Computed values

MeOH adsorbed on fluorinated MgO(111), with 13.1 bridging F per nm², associative (non-dissociative) adsorption at 1.09 nm⁻² / r²SCAN+rVV10 / min. nonbonded d(O···Mg), O in adsorbate, Mg in surface 3.11 Å / largest change in C-O bond length on adsorption 0.002 Å / largest change in O-H bond length on adsorption 0.001 Å / largest change in C-H bond length on adsorption 0.001 Å